Simulation summary

compound	symmetry	functional	plasma frequency [eV]	rms Fermi velocity [×10⁵ m/s]	resistivity times mean free path [×10⁻¹⁶ Ω m²]	lowest plasma frequency [eV]	highest plasma frequency [eV]	resistivity times mean free path along best axis [×10⁻¹⁶ Ω m²]
Co4MnS8	C2/m	r²SCAN	1.79	2.22	37.7	1.70	1.91	33.5
F8Hg2Na3	C2/m	r²SCAN	0.97	1.11	61.8	0.30	1.39	31.5
AuGa4Rh	Imma	r²SCAN	6.22	8.58	11.4	5.81	6.47	10.5
CuIrSc3	Cmcm	r²SCAN	3.50	3.69	15.5	3.03	3.89	13.1
RhSc5	C2/m	r²SCAN	2.18	2.32	25.6	1.36	2.87	14.9
AlAuCaIn	Cmc21	r²SCAN	4.31	7.48	21.6	3.59	5.16	15.5
AlLa2Ni6Si	C2/m	r²SCAN	2.66	2.62	20.2	2.41	2.99	17.1
Sr8PdGe2	C2/m	r²SCAN	1.52	2.70	63.6	1.28	1.71	53.5